First-principles data

Within r²SCAN, Ce2 N2 Np1 Se2 (space group No. 12) is found to have a Fermi-level DOS projected onto Ce 5d orbitals (per eV per Ce atom) of 0.006, a Fermi-level DOS projected onto Ce 4f orbitals (per eV per Ce atom) of 0.31, a Fermi-level DOS projected onto Np 6d orbitals (per eV per Np atom) of 0.010, a Fermi-level DOS projected onto Np 5f orbitals (per eV per Np atom) of 0.034, a Fermi-level DOS projected onto N 2p orbitals (per eV per N atom) of 0.002 and a Fermi-level DOS projected onto Se 4p orbitals (per eV per Se atom) of 0.006. Ga1 Hf1 Mg2 Rh4 (space group No. 123) was studied in r²SCAN, where its Fermi-level DOS projected onto Hf 5d orbitals (per eV per Hf atom) equals 0.19, its Fermi-level DOS projected onto Rh 4d orbitals (per eV per Rh atom) equals 0.22, its Fermi-level DOS projected onto Ga 4s orbitals (per eV per Ga atom) equals 0.009 and its Fermi-level DOS projected onto Ga 4p orbitals (per eV per Ga atom) equals 0.19. Ag4SbTe2 (space group C2) was studied in r²SCAN+rVV10, where its Fermi-level DOS projected onto Ag 4d orbitals (per eV per Ag atom) equals 0.062, its Fermi-level DOS projected onto Sb 5s orbitals (per eV per Sb atom) equals 0.018, its Fermi-level DOS projected onto Sb 5p orbitals (per eV per Sb atom) equals 0.48, its Fermi-level DOS projected onto Te 5s orbitals (per eV per Te atom) equals 0.008 and its Fermi-level DOS projected onto Te 5p orbitals (per eV per Te atom) equals 0.49. Mg2Rh5PdB2 (space group P4/mbm) was studied in r²SCAN, where its Fermi-level DOS projected onto Rh 4d orbitals (per eV per Rh atom) equals 0.83, its Fermi-level DOS projected onto Pd 4d orbitals (per eV per Pd atom) equals 1.27 and its Fermi-level DOS projected onto B 2p orbitals (per eV per B atom) equals 0.15. Within r²SCAN+rVV10, Au1 Se4 Te1 (space group No. 12) is found to have a Fermi-level DOS projected onto Au 5d orbitals (per eV per Au atom) of 0.36, a Fermi-level DOS projected onto Te 5s orbitals (per eV per Te atom) of 0.026, a Fermi-level DOS projected onto Te 5p orbitals (per eV per Te atom) of 0.23 and a Fermi-level DOS projected onto Se 4p orbitals (per eV per Se atom) of 0.41. BaCaAu2 (space group P63/mmc) was studied in r²SCAN, where its Fermi-level DOS projected onto Ba 5d orbitals (per eV per Ba atom) equals 0.56, its Fermi-level DOS projected onto Ca 3d orbitals (per eV per Ca atom) equals 0.34 and its Fermi-level DOS projected onto Au 5d orbitals (per eV per Au atom) equals 0.024. Fe1 Pt1 W2 (space group No. 139) was studied in r²SCAN, where its Fermi-level DOS projected onto W 5d orbitals (per eV per W atom) equals 0.50, its Fermi-level DOS projected onto Fe 3d orbitals (per eV per Fe atom) equals 0.38 and its Fermi-level DOS projected onto Pt 5d orbitals (per eV per Pt atom) equals 0.20. Within r²SCAN, Ag2 Au2 Ba1 (space group No. 139) is found to have a Fermi-level DOS projected onto Ba 5d orbitals (per eV per Ba atom) of 0.53, a Fermi-level DOS projected onto Ag 4d orbitals (per eV per Ag atom) of 0.047 and a Fermi-level DOS projected onto Au 5d orbitals (per eV per Au atom) of 0.058. Within r²SCAN, Ba2HoCu4O8 (space group Cmmm) is found to have a Fermi-level DOS projected onto Ba 5d orbitals (per eV per Ba atom) of 0.012, a Fermi-level DOS projected onto Ho 5d orbitals (per eV per Ho atom) of 0.005, a Fermi-level DOS projected onto Cu 3d orbitals (per eV per Cu atom) of 0.25 and a Fermi-level DOS projected onto O 2p orbitals (per eV per O atom) of 0.13. Ag2 Ga4 Mg3 Zn2 (space group No. 164) was studied in r²SCAN, where its Fermi-level DOS projected onto Ag 4d orbitals (per eV per Ag atom) equals 0.058, its Fermi-level DOS projected onto Zn 3d orbitals (per eV per Zn atom) equals 0.010, its Fermi-level DOS projected onto Ga 4s orbitals (per eV per Ga atom) equals 0.056 and its Fermi-level DOS projected onto Ga 4p orbitals (per eV per Ga atom) equals 0.54. Ca2MgPt3Ge4 (space group P-4m2) was studied in r²SCAN, where its Fermi-level DOS projected onto Ca 3d orbitals (per eV per Ca atom) equals 0.33, its Fermi-level DOS projected onto Pt 5d orbitals (per eV per Pt atom) equals 0.35, its Fermi-level DOS projected onto Ge 4s orbitals (per eV per Ge atom) equals 0.069 and its Fermi-level DOS projected onto Ge 4p orbitals (per eV per Ge atom) equals 0.51. Within r²SCAN, C4 La3 Ru1 (space group No. 12) is found to have a Fermi-level DOS projected onto La 5d orbitals (per eV per La atom) of 0.57, a Fermi-level DOS projected onto La 4f orbitals (per eV per La atom) of 0.092, a Fermi-level DOS projected onto Ru 4d orbitals (per eV per Ru atom) of 0.41 and a Fermi-level DOS projected onto C 2p orbitals (per eV per C atom) of 0.20. La3 Se6 Y2 (space group No. 166) was studied in r²SCAN+rVV10, where its Fermi-level DOS projected onto La 5d orbitals (per eV per La atom) equals 0.96, its Fermi-level DOS projected onto La 4f orbitals (per eV per La atom) equals 0.21, its Fermi-level DOS projected onto Y 4d orbitals (per eV per Y atom) equals 0.096 and its Fermi-level DOS projected onto Se 4p orbitals (per eV per Se atom) equals 0.066. Within r²SCAN, Ba3Sr4Ag2 (space group C2/m) is found to have a Fermi-level DOS projected onto Ba 5d orbitals (per eV per Ba atom) of 0.88, a Fermi-level DOS projected onto Sr 4d orbitals (per eV per Sr atom) of 0.53 and a Fermi-level DOS projected onto Ag 4d orbitals (per eV per Ag atom) of 0.020. Within r²SCAN, Cr3Mn (space group P4/mmm) is found to have a Fermi-level DOS projected onto Cr 3d orbitals (per eV per Cr atom) of 0.46 and a Fermi-level DOS projected onto Mn 3d orbitals (per eV per Mn atom) of 0.25. Ca1 In6 (space group No. 125) was studied in r²SCAN, where its Fermi-level DOS projected onto Ca 3d orbitals (per eV per Ca atom) equals 0.37, its Fermi-level DOS projected onto In 5s orbitals (per eV per In atom) equals 0.064 and its Fermi-level DOS projected onto In 5p orbitals (per eV per In atom) equals 0.29.